Compound; Symmetry; Case; Method; Formation energy (charge +1, Fermi level at VBM) [eV]; Formation energy (charge 0, Fermi level at VBM) [eV]; Formation energy (charge -1, Fermi level at VBM) [eV]; Formation energy (charge -2, Fermi level at VBM) [eV]; Formation energy (charge -3, Fermi level at VBM) [eV]; Formation energy (charge -4, Fermi level at VBM) [eV]
SrSnTeO6; P312; V_Sn defect, defect formation energy minimized over growth conditions; r2SCAN with HSE06 band edges; 5.23; 6.95; 9.57; 12.62; 15.81; 20.34